First-principles data

IrSi in Pnma, Au in solid solution, element-rich limits at μi = μi(pure element) or where a vacancy formation energy reaches zero, other compounds neglected
functional: PBEsol on r2SCAN geometries
remark: the same calculation in r2SCAN missed its lab check; this route is in doubt
Ir-rich equilibrium activation enthalpy of diffusion via V_Ir, with its most stable site as the zero of energy: 4.96 eV
activation energy for Ir-vacancy-mediated diffusion at equilibrium under Si-rich conditions, referenced to the most stable site: 3.51 eV

IrO2 in P42/mnm, dissolved Ag, rich limits set by the pure elements or spontaneous vacancies, ignoring other compounds
functional: RPBE on r2SCAN geometries
remark: the same calculation in r2SCAN missed its lab check; this route is in doubt
Ir-rich equilibrium activation enthalpy of diffusion via V_Ir, with its most stable site as the zero of energy: 6.13 eV
activation energy for Ir-vacancy-mediated diffusion at equilibrium under O-rich conditions, referenced to the most stable site: 4.30 eV